- amorphous multicomponent oxide with In, Ga and Zn cations in a mole ratio of 1:1:2, H atom (neighbours Zn at 1.63 Å (which has 3 O), Zn at 1.82 Å (3 O); nearest O at 2.77 and 2.79 Å) at an O vacancy holding one H (charge 0; as H on metal; the missing O was bonded to 1 In and 2 Zn; nearest metals Zn at 1.7 Å, Zn at 2.0 Å, In at 2.3 Å, Zn at 3.0 Å and Zn at 3.1 Å): DFT (r2SCAN) (remark: a learned potential made the glass; this form is never the stable one in HSE06) Ns↑ − Ns↓ in the atom's PAW sphere 0.010 electrons
- amorphous InGaZnO4 loaded with 3.4 nm⁻² HF, starting from the bare surface, recoil ejection of F from the surface, 6.529 eV primary knock-on atom F, 0.90 Å deeper than the outermost atom, 1 F–In bond to the slab, directed along the normal toward vacuum, 1.16 nm² cell, 0 K, one simulation: r²SCAN molecular dynamics (remark: the fragment may still share charge with the slab where its flight was stopped; a learned potential made the glass) restoring force on F at 6.73 fs 2.04 eV/Å, restoring force on F at 14.03 fs 2.32 eV/Å, restoring force on F at 20.78 fs 1.98 eV/Å, restoring force on F at 29.66 fs 1.49 eV/Å, restoring force on F at 40.16 fs 0.91 eV/Å, restoring force on F at 50.66 fs 0.59 eV/Å
- amorphous oxide of In and Ga in the atomic ratio 3:1, O atom (bonded to 2 In and 1 Ga at 1.96 to 2.13 Å), defect-free, melt-quenched sample 8: HSE06 on r²SCAN geometries (remark: such values missed their lab check; a learned potential made the glass) ¹⁷O quadrupolar coupling constant C_Q 5.09 MHz
- (101)-oriented alpha-cristobalite SiO2 with a silanol number of 4.9 OH/nm2 (all single silanols), reaction O-SiH(NMe2)(OH)* + H2O → O-SiH(OH)2* + HNMe2 (co-reactant's ligand exchange; following O-H* + SiH(NMe2)3 → O-SiH(NMe2)2* + HNMe2 and then O-SiH(NMe2)2* + H2O → O-SiH(NMe2)(OH)* + HNMe2; the grafted Si is bonded to one O of the surface), 1.63 nm² supercell: RPBE//r²SCAN+rVV10 (remark: r2SCAN+rVV10 missed its lab check on barriers; a higher saddle may lie on the way) activation energy from the adsorbed state 0.84 eV, saddle-point energy relative to the reactant asymptote 0.38 eV